DFT results

We ran r²SCAN+rVV10 on CrO(PO₄) (P4/n, tetragonal) and found that its formation energy is -2.15 eV/atom.
We ran DFT-r2SCAN on MnFeAl₄ (P4/mmm, tetragonal) and found that its bulk modulus is 116 GPa.
When Ca₃VN₃ (Cmcm, orthorhombic) is calculated with DFT-r2SCAN, the binding energy of a hydrogen-like donor is 60.3 meV, the orbital radius of a hydrogen-like donor is 6.9 Å and the static permittivity that screens a point charge is 17.5.
When Cu₂MgSiS₄ (I4̄2m, tetragonal) is calculated with r²SCAN+rVV10 (remark: with most of the surface rearranged), the elongation of the equilibrium shape is 1, the flatness of the equilibrium shape is 1.31, the share of the equilibrium shape on its main form of face is 28 %, the mean surface energy of the equilibrium shape is 0.77 J/m², the formation energy of a 5 nm particle is -0.734 eV per atom and the sphericity of the equilibrium shape is 0.95.
When BaTbAgS3 (C2/m) is calculated with DD-r²SCANH (remark: 4f levels left out), the excess of the least direct gap over the band gap by DD-r2SCANH is 0.04 eV.
When the (221) face of Y₃InO (Pm3̄m, cubic) is calculated with DFT-r2SCAN, the surface energy is 1.13 J/m2.
We ran the study of a defect (r²SCAN+rVV10, against HSE06's band edges) on Ru_Cu in Cu₂InAlTe₄ (I4̄, tetragonal) and found that its defect's formation energy in mid-gap, under the growth that favours it is 2.57 eV.
When SrPdCd4 (Pmma) is calculated with DFT-r2SCAN, the volume is 23.7 Å³/atom.
We ran r²SCAN+rVV10 on Mg2Cd3Se5 (I-4m2) and found that its density is 4.73 g/cm³, its energy above competing phases is 10 meV/atom and its cohesive energy is 3.12 eV/atom.
We ran RPBE on Th5GeSe4 (I4/m) and found that its adsorption energy of N by RPBE is -1.11 eV.
When neutral V_Ag in Ag₂SiSe₃ (Cmc2₁, orthorhombic) (under silver-rich conditions) is calculated with DFT-r2SCAN, the formation energy is 0.46 eV.
We ran DFT-r2SCAN on interstitial N in WMo3 (Fm-3m) and found that its volume that one added N atom takes up is 8.1 Å³ and its change of the cell's net moment with one N atom added is 0.00 μB.
We ran DFT-r2SCAN on the (101̄3) face of Hf₂Ti₃N₄ (P3̄m1, trigonal) (remark: on (10−13), next to Ti) and found that its barrier to splitting adsorbed H2O in r2SCAN is 0.25 eV, its energy of H2O's fragments side by side in r2SCAN is -3.97 eV and its transition-state energy for splitting H2O in r2SCAN is -0.527 eV.
When NdRhGe (Pnma, orthorhombic) is calculated with DFT-r2SCAN (remark: 4f levels left out), the calculated band gap is 0.00 eV.
We ran DFT-HSE06 on CsSm₅Te₈ (C2/m, monoclinic) (remark: 4f levels left out) and found that its calculated band gap is 1.52 eV.
When the (213̄1) face of La₃BeScS₇ (P6₃, hexagonal) is calculated with DFT-r2SCAN, the surface energy is 0.68 J/m2.
When NbW₈ (R3̄, rhombohedral) is calculated with DFT-r2SCAN, the density is 17.92 g/cm³, the energy above competing phases is 2 meV/atom, the cohesive energy is 7.83 eV/atom and the states at Fermi level is 0.36 per eV per atom.
We ran DFT-r2SCAN on the (210) face of Cs₂FeO₄ (cesium ferrate) (Pnma, orthorhombic) and found that its surface energy is 0.25 J/m2.
We ran G0W0 with the Bethe-Salpeter equation (from r²SCAN) on β-aluminum titanate (remark: estimated for the indirect exciton, with the direct one at 4.71 eV) and found that its calculated optical gap by G0W0 and the Bethe-Salpeter equation is 4.48 eV.
We ran DFT-r2SCAN on Li2SrSiO4 (P3121) and found that its formation energy is -2.90 eV/atom.
When Ba₃ZnO₄ (Pnma, orthorhombic) is calculated with DFT-r2SCAN, the volume is 17.8 Å³/atom.
When Li₂Cr₃SbO₈ (P6₃mc, hexagonal) is calculated with r²SCAN+U, the formation energy is -2.25 eV/atom.
When Li₃Be₂PbAs (P4̄m2, tetragonal) (nonmagnetic calculation) is calculated with DFT-r2SCAN, the volume is 15.1 Å³/atom.
Measurements on Bi2NiMnO6 (monoclinic double perovskite, C2) find a saturation moment per atom of 0.41 μB (ceramic, 5 K, magnetic hysteresis loop). We ran r²SCAN+U+rVV10 on Bi₂NiMnO₆ (bismuth nickel manganese oxide) (C2/c, monoclinic) and found that its magnetic moment is 0.50 μB/atom.
When the (112̄) face of Mn₂Ga₂Ge (C2/m, monoclinic) is calculated with DFT-r2SCAN, the work function is 4.46 eV.
We ran r²SCAN+U on CaLaMnSbO₆ (Pc, monoclinic) and found that its shear modulus is 64 GPa and its Young's modulus is 168 GPa.
We ran RPA, on RPBE's structures on the (001) surface of NbCuSi2 (P4/nmm) and found that its adsorption energy of CO in the RPA is -0.61 eV.
When SrCaGa₄O₈ (Imm2, orthorhombic) is calculated with DFT-HSE06, the magnetic moment is 0.00 μB/atom.
We ran DFT-r2SCAN on Bi₆MoO₁₂ (R3̄, rhombohedral) and found that its energy of a vacancy of O in a face is 3.07 eV.
We ran the study of a defect (r²SCAN+rVV10, against HSE06's band edges) on P_S in Rb₆HgS₄ (P6₃mc, hexagonal) and found that its defect's formation energy in mid-gap, under the growth that favours it is 1.61 eV.
We ran DFT-r2SCAN on SrPd2Zn4 (P42/mnm) and found that its bulk modulus is 89 GPa.
When LuIr₂Si (I4₁/amd, tetragonal) is calculated with DFT-r2SCAN, the volume is 17.4 Å³/atom.